Calculated properties

When a Xe atom (no bond to the surface) of reacted XeF2 (split into Xe (with no bond to the surface), F (with no bond to the surface) and F (on Si)) on NH2/NH-terminated β-Si3N4(0001) with 6.0 NH2 nm⁻² and 6.0 NH nm⁻² (adsorbate coverage of 0.67 per nm²) is calculated with r2SCAN on r2SCAN+rVV10 geometries (remark: other products may be lower), the Bader charge on Xe in the ground state is 0.01 e, the Bader charge of Xe with the core hole (hole charge included) is 0.96 e and the gain in QTAIM electron population of the adsorbate due to the core hole (exaggerates the charge transfer) is 0.06.
We ran r2SCAN+rVV10 on one Xe atom in PSG with a cation fraction P/(P + Si) of 1/9 (model Si32P4O74) (static, min.-energy site, 1 cell, d(center–nearest atom) = 3 Å in pristine glass, min. contact d(Xe···O) = 3.25 Å) (remark: the glass is a bond-switching model; bonds of the glass change; counted from a lower form of the glass) and found that its xenon partial charge from Bader analysis is 0.05 e, its max. glass-atom displacement is 2.55 Å and its E_strain (glass) is 0.07 eV.
When a Xe atom (no bond to the surface) of reacted XeF2 (split into Xe (with no bond to the surface) and 2 × F (on Ti)) on TiN(111) with a complete O monolayer at the would-be N positions and 1/3 ML of H bound to O (adsorbate coverage of 1.08 per nm²) is calculated with r2SCAN on r2SCAN+rVV10 geometries (remark: an idealized termination; other products may be lower; the hole is probably overscreened in this small cell), the Bader charge of Xe with the core hole (hole charge included) is 0.89 e and the gain in QTAIM electron population of the adsorbate due to the core hole (exaggerates the charge transfer) is 0.25.
We ran r2SCAN on r2SCAN+rVV10 geometries on a Xe atom (no bond to the surface) of reacted XeF2 (split into Xe (with no bond to the surface), F (on Si) and F (on Ge)) on (2×1)-reconstructed Si0.5Ge0.5(100) with each dimer atom capped by a single H (adsorbate coverage of 0.82 per nm²) (remark: one random arrangement of the alloy; other products may be lower) and found that its Bader charge on Xe in the ground state is 0.01 e, its Bader charge of Xe with the core hole (hole charge included) is 0.96 e and its gain in QTAIM electron population of the adsorbate due to the core hole (exaggerates the charge transfer) is 0.07.
When one Xe atom in hydrogenated amorphous silicon carbonitride (SiCN:H) with 39% H (modelled as Si36N22C28H54) (at one cell's lowest site, centred 2.06 Å from the nearest atom of the undisturbed glass, closest contact Xe to H 2.90 Å, at rest) is calculated with r2SCAN+rVV10 (remark: the glass is a bond-switching model), the xenon partial charge from Bader analysis is 0.03 e, the max. glass-atom displacement is 1.41 Å and the E_strain (glass) is 0.17 eV.
When one Xe atom in SiO2 with an amorphous structure (static, min.-energy site, 1 cell, d(center–nearest atom) = 3.54 Å in pristine glass, min. contact d(Xe···O) = 3.58 Å) is calculated with r2SCAN+rVV10 (remark: a learned potential made the glass), the xenon partial charge from Bader analysis is 0.03 e, the max. glass-atom displacement is 0.04 Å and the E_strain (glass) is 0.00 eV.
We ran r2SCAN+rVV10 on one Xe atom in amorphous Si-O-C network in which 9% of the atoms are C and none are H (model stoichiometry Si42C10O64) (at the transition state in one cell's bottleneck window, ringed by 10 silicon, 1 carbon and 9 oxygen atoms, centered 2 Å from the nearest atom of the unperturbed matrix, closest approach 2.75 Å between xenon and oxygen) (remark: the glass is a bond-switching model) and found that its xenon partial charge from Bader analysis is 0.07 e, its max. glass-atom displacement is 0.80 Å and its E_strain (glass) is 1.21 eV.
We ran r2SCAN+rVV10 on one Xe atom in B- and P-doped silica glass with B:P:Si = 3:2:14 (simulated as Si28B6P4O75) (static, min.-energy site, 1 cell, d(center–nearest atom) = 2.95 Å in pristine glass, min. contact d(Xe···O) = 3.20 Å) (remark: the glass is a bond-switching model) and found that its xenon partial charge from Bader analysis is 0.05 e, its max. glass-atom displacement is 0.26 Å and its E_strain (glass) is 0.08 eV.
We ran r2SCAN+rVV10 on one Xe atom in 7 at.% F-doped silica glass (SiOF) modeled as Si36F8O68 (in the transition state at the diffusion bottleneck of one model cell, within a ring of 10 silicon and 10 oxygen atoms, centred 1.17 Å from the nearest atom of the undistorted glass, with a closest contact of 2.80 Å between Xe and F) (remark: the glass is a bond-switching model) and found that its xenon partial charge from Bader analysis is 0.07 e, its max. glass-atom displacement is 2.32 Å and its E_strain (glass) is 1.25 eV.